First-principles data

With DFT-PBEsol, we obtain for the (100) surface of tetragonal Cd2HgSSe2 (space group I-4m2) (4.3 Å slab) an electron affinity of 3.95 eV.
With HSEsol, we obtain for the (010) surface of LiPoO2Br (space group P21/m) (8.2 Å film) an electron affinity of 3.40 eV.
Calculations on the (001) surface of alpha-cristobalite BeF2 (space group P41212) (5.0 Å film) with v2-sregTM yield an electron affinity of 2.27 eV.
With rev-vdW-DF2, we obtain for the (10-10) surface of Ge5Si (space group P-62m) (11.9 Å film, hydrogen-capped) an electron affinity of 3.68 eV.
Calculations on the (100) surface of Hg2SeTe (space group P-4m2) (11.2 Å film) with HISS+SOC yield an electron affinity of 4.50 eV.
Calculations on a 2D sheet of monoclinic TlAu3O6 (space group C2/m) (1-layer-thick film) with HISS yield an electron affinity of 4.01 eV.
With r²SCAN+D3(BJ), we obtain for a 2D sheet of trigonal BSe (boron monoselenide) (space group P-3m1) (1-layer-thick film) an electron affinity of 2.61 eV.
Calculations on the (111) surface of cubic Ra2Sn (space group Fm-3m) (4.9 Å slab) with DFT (r2SCAN) yield an electron affinity of 2.00 eV.
With LDA+U, we obtain for a 2D sheet of NiBi2F8 an electron affinity of 4.94 eV.
Calculations on the (010) surface of HgSnS (space group P21/m) (6.0 Å film) with PBEsol+D3(BJ) (remark: doubtful) yield an electron affinity of 4.03 eV.
Calculations on a neutral Se vacancy defect in a sheet of HfSeHBr (36 atoms/cell) with hybrid DFT (HSE06) (remark: doubtful) yield an electron affinity of 3.90 eV.
With vdW-DF2, we obtain for the (010) surface of orthorhombic ScAuSnS2Se (space group Cmcm) (7.0 Å slab) an electron affinity of 4.07 eV.
Calculations on the (001) surface of TiGeO4 (space group P21/c) (7.4 Å film) with DFT (r2SCAN) yield an electron affinity of 4.64 eV.
With HISS, we obtain for the (010) surface of monoclinic Cs2BaI4 (space group C2/m) (5.1 Å slab) an electron affinity of 1.79 eV.
With hybrid DFT (HSE06), we obtain for the (110) surface of half-Heusler TiIrAs (6.2 Å slab) an electron affinity of 4.08 eV.
With rev-vdW-DF2, we obtain for the (100) surface of CsRbPdSe2 (space group Imm2) (7.6 Å film) an electron affinity of 2.40 eV.